Simulation summary

At the r²SCAN-D4//ωB97X-D3(BJ) level, gaseous V(NtBu)I3 (name: (tert-butylimido)triiodovanadium) (remark: not checked against measurements; includes a large, rough spin-orbit shift; an electronic state is unsure; this method's vertical and adiabatic electronic energies are in an impossible order, so at least one is poor) shows a vertical ionization energy of 8.31 eV.
According to CCSD(T)//ωB97X-D3(BJ), gaseous ZrF4(NH3) (name: amminetetrafluorozirconium) (remark: not checked against measurements) has a vertical ionization energy of 13.16 eV and an adiabatic ionization energy (the cation is in loosely held pieces) of 10.44 eV.
According to r²SCAN-D4//ωB97X-D3(BJ), gaseous Ti(C5Me5)H3 (name: trihydrido(pentamethylcyclopentadienyl)titanium) (remark: not checked against measurements) has a vertical ionization energy of 8.20 eV, an adiabatic ionization energy (the cation is rearranged) of 7.10 eV, a vertical electron affinity of 0.45 eV, an adiabatic electron affinity of 0.89 eV and an anion vertical detachment energy of 1.09 eV.
At the CCSD(T)//ωB97X-D3(BJ) level, gaseous Ru(MeCp)(NH2) (name: amido(methylcyclopentadienyl)ruthenium) (remark: not checked against measurements) shows a vertical ionization energy of 7.08 eV, an adiabatic ionization energy of 6.93 eV, an adiabatic electron affinity of 0.31 eV and an anion vertical detachment energy of 0.42 eV.
At the CCSD(T)//ωB97X-D3(BJ) level, gaseous SiI(OMe)3 (name: iodotrimethoxysilane) (remark: not checked against measurements) shows a vertical ionization energy of 9.56 eV and an adiabatic ionization energy of 8.97 eV.
At the CCSD(T)//ωB97X-D3(BJ) level, gaseous Mo(NMe2)2 (name: bis(dimethylamido)molybdenum) (remark: not checked against measurements; spin-contaminated) shows a vertical ionization energy of 6.54 eV.